Calculations on PtNiFe₂Sr₄O₁₂ (space group No. 139) with SevenNet-l3i5 (machine-learned potential) (remark: doubtful: the cell and its end members may not have kept one structure) yield a mixing energy relative to Sr₂FeNiO₆ and Sr₂FePtO₆ in the P4/mmm structure of -45.45 meV per atom.